Computed values

We ran PBEsol on Ir-site V impurity at the edge dislocation (b = 1/2⟨110⟩) in iridium (Fm-3m, No. 225) (b = 1/2⟨110⟩, line direction ⟨112⟩, slip plane (111), defect spacing of 9.4 Å along the line) and found that its shortest interatomic distance to V in the bulk crystal is 2.68 Å and its Löwdin partial charge of V in bulk material is 0.29 e.
We ran PBE0-D3(BJ)//ωB97X-D3(BJ) on the gas-phase dissociation HfEtCl2 → HfEtCl + Cl (remark: not checked against measurements; the spin-orbit correction may lower a closed shell slightly too much) and found that its BDE(0 K) is 5.34 eV.